Calculated properties

* InGaZnO₄ in the amorphous phase, O atom (bonded to 2 In, 1 Ga and 1 Zn; 3.14 Å from the defect) at an O vacancy holding two H (charge +2; as one H on metal and a hydroxyl; the missing O was bonded to 2 In and 1 Zn; nearest metals In at 2.0 Å, In at 2.3 Å, Zn at 2.7 Å, Ga at 3.4 Å and Ga at 3.6 Å): LAK on r²SCAN geometries (remark: such values missed their lab check; a learned potential made the glass; the structure isn't a minimum in HSE06) ¹⁷O QCC (C_Q) -2.49 MHz